{"compound": "Mo₅Al₃ intermetallic", "space_group": "I4/mcm, tetragonal", "method": "DFT (PBE)", "density of states within about 0.4 eV of the Fermi energy [states/eV per atom]": 0.607}
{"compound": "Ag₅CuSn₆ intermetallic", "space_group": "P3̄m1, trigonal", "method": "vdW-DF-cx", "density of states within about 0.4 eV of the Fermi energy [states/eV per atom]": 0.358}
{"compound": "Al₃B₅N₈", "space_group": "P3m1, trigonal", "method": "r2SCAN+D3(BJ)-ATM", "density of states within about 0.4 eV of the Fermi energy [states/eV per atom]": 0.155}
{"compound": "Ge9Si2C5", "space_group": "Pm", "system": "at 12 GPa", "method": "PBEsol+SOC", "density of states within about 0.4 eV of the Fermi energy [states/eV per atom]": 0.263}
{"compound": "Pd8Ge3Si", "space_group": "Pmm2", "system": "at 8 GPa", "method": "DFT (PBEsol)", "density of states within about 0.4 eV of the Fermi energy [states/eV per atom]": 0.427}
{"compound": "Mn₂IrNi intermetallic", "space_group": "C2/m, monoclinic", "method": "r2SCAN+rVV10", "density of states within about 0.4 eV of the Fermi energy [states/eV per atom]": 0.778, "largest single-site spin moment (m_max) [μB]": 3.282}
{"compound": "TaSiC₂", "space_group": "Pm, monoclinic", "method": "r2SCAN meta-GGA", "density of states within about 0.4 eV of the Fermi energy [states/eV per atom]": 0.316}
{"compound": "Ta₃CN₂", "space_group": "C2/m, monoclinic", "system": "-0.5% uniaxial deformation along [100]", "method": "r2SCAN meta-GGA", "density of states within about 0.4 eV of the Fermi energy [states/eV per atom]": 0.341, "energy relative to the unstrained structure [meV per atom]": 0.420, "uniaxial tensile stress (negative in compression) [GPa]": -2.018}
{"compound": "TaSi3C4", "space_group": "P3m1", "system": "+1.5% uniaxial strain along [11-20]", "method": "DFT (PBE)", "density of states within about 0.4 eV of the Fermi energy [states/eV per atom]": 0.155, "energy relative to the unstrained structure [meV per atom]": 2.881, "uniaxial tensile stress (negative in compression) [GPa]": 5.448}
{"compound": "Re₂MoO₉ (rhenium molybdenum oxide)", "space_group": "Cmmm, orthorhombic", "method": "DFT (PBEsol)", "remark": "doubtful", "density of states within about 0.4 eV of the Fermi energy [states/eV per atom]": 0.309}
{"compound": "rhombohedral Bi", "space_group": "R3̄m, rhombohedral", "method": "DFT (PBE)", "remark": "doubtful", "density of states within about 0.4 eV of the Fermi energy [states/eV per atom]": 0.185}
{"compound": "ReNiP (rhenium nickel phosphide)", "space_group": "Pnma, orthorhombic", "method": "DFT (PBE)", "density of states within about 0.4 eV of the Fermi energy [states/eV per atom]": 0.587}
{"compound": "PtSSe", "space_group": "P3m1", "system": "P3m1 order with 40% unlike pairs", "method": "rev-vdW-DF2", "remark": "doubtful: it relaxed to a cell whose proportions differ from the given one's by over 8%", "density of states within about 0.4 eV of the Fermi energy [states/eV per atom]": 0.168, "energy difference ΔE with respect to the P3m1 arrangement having 60% dissimilar-atom pairs [meV per atom]": 2.462}
{"compound": "ZrTi₃Se₈ (zirconium titanium selenide)", "space_group": "P4̄m2, tetragonal", "system": "under biaxial strain of -2% in the (100) plane", "method": "GFN1-xTB (tight binding)", "density of states within about 0.4 eV of the Fermi energy [states/eV per atom]": 0.978, "energy relative to the unstrained structure [meV per atom]": 6.140, "mean biaxial stress (tension positive) [GPa]": -2.223}
{"compound": "BiNbTe₄ (bismuth niobium telluride)", "space_group": "P2₁/m, monoclinic", "method": "r2SCAN meta-GGA", "density of states within about 0.4 eV of the Fermi energy [states/eV per atom]": 0.659}
{"compound": "Hf₂Zr₃VN₆ (hafnium zirconium vanadium nitride)", "space_group": "C2, monoclinic", "system": "-3% uniaxial deformation along [010]", "method": "DFT (PBEsol)", "density of states within about 0.4 eV of the Fermi energy [states/eV per atom]": 0.382, "energy relative to the unstrained structure [meV per atom]": 11.18, "uniaxial tensile stress (negative in compression) [GPa]": -10.92}
{"compound": "VSe₂ (vanadium selenide)", "space_group": "P3̄m1, trigonal", "method": "DFT-LDA", "density of states within about 0.4 eV of the Fermi energy [states/eV per atom]": 0.668, "largest single-site spin moment (m_max) [μB]": 0.000}
{"compound": "Ag2Co2AlGaO6", "space_group": "Pmm2", "system": "spins ferromagnetic", "method": "DFT (PBEsol)", "density of states within about 0.4 eV of the Fermi energy [states/eV per atom]": 0.445, "spin polarisation in the vicinity of the Fermi level [%]": -90.68, "largest single-site spin moment (m_max) [μB]": 2.521}
{"compound": "NbW3S7Se", "space_group": "P3m1", "system": "+2% uniaxial strain along [1-100]", "method": "LDA (VWN)", "density of states within about 0.4 eV of the Fermi energy [states/eV per atom]": 0.192}
{"compound": "Ge₃Si₅C₄", "space_group": "P3m1, trigonal", "system": "P = 1.5 GPa", "method": "DFT (PBE)", "density of states within about 0.4 eV of the Fermi energy [states/eV per atom]": 0.228}
{"compound": "Nb₃WO₈ (niobium tungsten oxide)", "space_group": "P2/m, monoclinic", "system": "under biaxial strain of +2% in the (001) plane", "method": "WC", "density of states within about 0.4 eV of the Fermi energy [states/eV per atom]": 0.477}
{"compound": "Ta₅MoN₆ (tantalum molybdenum nitride)", "space_group": "Pmm2, orthorhombic", "method": "DFT (PBEsol)", "density of states within about 0.4 eV of the Fermi energy [states/eV per atom]": 0.194}
{"compound": "Sn₃VS₇Se", "space_group": "P3m1, trigonal", "system": "under biaxial strain of +1% in the (0001) plane", "method": "DFT-LDA", "density of states within about 0.4 eV of the Fermi energy [states/eV per atom]": 0.313, "spin polarisation in the vicinity of the Fermi level [%]": 69.20, "largest single-site spin moment (m_max) [μB]": 1.562}
{"compound": "NbWS4", "space_group": "P-3m1", "system": "-2.25% biaxial strain in the (0001) plane", "method": "GFN1-xTB (tight binding)", "density of states within about 0.4 eV of the Fermi energy [states/eV per atom]": 0.503}
{"compound": "Co₆HfZr₂Si₆ (cobalt hafnium zirconium silicide)", "space_group": "C2/m, monoclinic", "system": "uniaxially strained by +1.5% along [100], zero transverse strain", "method": "DFT (PBE)", "density of states within about 0.4 eV of the Fermi energy [states/eV per atom]": 0.596, "energy relative to the unstrained structure [meV per atom]": 2.969, "uniaxial tensile stress (negative in compression) [GPa]": 4.748}
{"compound": "Ti₂Te₃ (titanium telluride)", "space_group": "P3̄1c, trigonal", "system": "+1.6% uniaxial deformation along [0001]", "method": "DFT-LDA", "density of states within about 0.4 eV of the Fermi energy [states/eV per atom]": 0.859}
{"compound": "MoCr₃O₈ (molybdenum chromium oxide)", "space_group": "Pm, monoclinic", "method": "RPBE", "density of states within about 0.4 eV of the Fermi energy [states/eV per atom]": 0.350, "spin polarisation in the vicinity of the Fermi level [%]": 67.97, "largest single-site spin moment (m_max) [μB]": 2.507}
{"compound": "Ba₂YAg₃O₆ (barium yttrium silver oxide)", "space_group": "P4/mmm, tetragonal", "method": "r2SCAN meta-GGA", "remark": "doubtful", "density of states within about 0.4 eV of the Fermi energy [states/eV per atom]": 0.109}
{"compound": "Co₂BaSbAsO₈", "space_group": "R3, rhombohedral", "system": "cell parameters taken from BaCo₂AsPO₈", "method": "revPBE", "density of states within about 0.4 eV of the Fermi energy [states/eV per atom]": 0.332, "spin polarisation in the vicinity of the Fermi level [%]": -96.04, "largest single-site spin moment (m_max) [μB]": 2.568}
{"compound": "VO₂(R)", "system": "ferromagnetic order", "method": "PW91", "density of states within about 0.4 eV of the Fermi energy [states/eV per atom]": 0.548, "spin polarisation in the vicinity of the Fermi level [%]": 86.83, "largest single-site spin moment (m_max) [μB]": 1.028}
{"compound": "PtPdNi2Si4", "space_group": "Pm", "system": "+2.4% biaxial strain in the (100) plane, other dimensions held", "method": "DFT (PBE)", "density of states within about 0.4 eV of the Fermi energy [states/eV per atom]": 0.303}
{"compound": "Ru₃RhCo₂Al₆ intermetallic", "space_group": "Cm, monoclinic", "system": "under biaxial strain of -3.6% in the (001) plane", "method": "PW91", "remark": "doubtful", "density of states within about 0.4 eV of the Fermi energy [states/eV per atom]": 0.430}